With r2SCAN+rVV10, we obtain for α-hafnium nitride chloride (remark: doubtful: it includes the strain energy of another functional's geometry) a ΔEf of -2.2 eV/atom.
Calculations on a D0a NbNi3(100) slab (8.5 Å film) with DFT-LDA yield a vacuum work function of 4.8 eV.